[PBE] B3As2Sb (space group Imm2), Si substituting for As, 1 in 10 (remark: doubtful: it includes the strain energy of another functional's geometry): substitution energy = 0.4 eV
[PET-OMat-S (machine-learned potential)] calcium metavanadate (space group C2/m), (010) facet, 5.5 Å thick film: surface energy = 0.3 J/m2
[MACE-MPA-0+D3(BJ) (machine-learned potential)] Ge2 Hf1 N4 O2 Si1 (space group P1): elastic Debye temperature = 388.8 K
[PBE] As1 Br1 Hf2 O2 (space group P2_1): energy of formation = -2.1 eV/atom